With PBEsol on r2SCAN+rVV10 geometries, we obtain for SrZrO3 (perovskite, 8 f.u. cell, 1 Y in place of Zr, 1 F in place of O) (lowest-energy config. found, stress = 0, SG P1, pseudocubic a ≤ b ≤ c) (remark: not checked against measurements) a mean Sr Born charge Z* parallel to a of 2.47 e, an avg. Sr Born effective charge (BEC, bb component) of 2.49 e, an average dynamical effective charge of strontium in the c direction of 2.49 e, a mean Zr Born charge Z* parallel to a of 5.69 e, an avg. Zr Born effective charge (BEC, bb component) of 5.84 e and an average dynamical effective charge of zirconium in the c direction of 5.80 e.

With ωB97X-D3(BJ), we obtain for the transition state of the gas-phase ligand exchange Hf(N(CH3)2)4 + Si2H6 → HfH(N(CH3)2)3 + CH3N(CH3)SiH2SiH3 (reaction path with spin multiplicity 1) a length of the Hf-N bond being cleaved of 2.24 Å, a Hf-N Mayer bond order (breaking bond) of 0.49, a length of the Si-H bond being cleaved of 1.58 Å, a Si-H Mayer bond order (breaking bond) of 0.63, a Hf-H distance (forming bond) of 2.19 Å and a Mayer bond order between the bond-forming Hf and H atoms of 0.27.

With HSE06 ΔSCF on r2SCAN+rVV10 geometries, we obtain for a C atom (in C12H33HfN4; bonded to 3 H and C; one of 4 alike) of reacted Hf(NEtMe)4 (turned into C12H33HfN4 (with H from the slab, on Ga and O)) on amorphous InGaZnO4 with 6.9 OH per nm² (coverage 0.43 per nm²) (remark: its lab check passed, but had no case like this; one small patch, and a learned potential made the glass; the surface is metastable, as it has a lower form; other products may be lower) a BE(C 1s) relative to E_vac of the surface prior to adsorption (single-line experimental calibration) of 289.71 eV.

Calculations on Mn incorporated on the La sublattice in hexagonal lanthanum sesquioxide (charge 0, spin 2, about C1 symmetry, nucleus: Mn with 4 O at 1.89 to 1.93 Å, part of the defect and with the most spin) with HSE06 hybrid DFT (remark: transition-metal guests' couplings missed their lab check; the orbital term is left out, and may be large) yield a ⁵⁵Mn principal hyperfine coupling constant of smallest magnitude of -22.0 MHz, a ⁵⁵Mn A-tensor principal component (middle by magnitude) of -22.1 MHz, a largest-magnitude principal value of the ⁵⁵Mn hyperfine tensor of 50.2 MHz and a core-polarization contribution to the ⁵⁵Mn isotropic hyperfine constant of -238 MHz.